DFT results

Formula, Symmetry, Method, Remark, Result
ordered BaCu2In1.5Ga0.5, P-4m2, PET-OMat-S (machine-learned potential), without LO-TO splitting, highest zone-center phonon frequency 159 cm-1
Ti2Cu, Fd-3m, TM, -, density of states within about 0.4 eV of the Fermi level 1.137 states/eV per atom; spin polarisation near the Fermi level 6.46 %; largest spin moment on one atom 0.443 μB